LAK on r²SCAN geometries run on non-crystalline InGaZnO4 formed by cooling at 3 kelvin per picosecond, O atom (neighbours Ga at 1.85 Å (which has 3 O), In at 2.18 Å (5 O), In at 2.20 Å (6 O); 3.18 Å from the defect) at an O vacancy (charge +1; the missing O was bonded to 1 Ga and 3 Zn; nearest metals Ga at 1.8 Å, Zn at 2.1 Å, Zn at 2.9 Å, Zn at 3.1 Å and Ga at 3.3 Å) (remark: not checked against measurements; a learned potential made the glass; it may ionize in a larger cell; this form is never the stable one in HSE06) finished: isotropic ¹⁷O hyperfine coupling = -42.0 MHz, principal ¹⁷O hyperfine value (smallest in size) = -31.2 MHz, principal ¹⁷O hyperfine value (middle in size) = -31.4 MHz, principal ¹⁷O hyperfine value (largest in size) = -63.3 MHz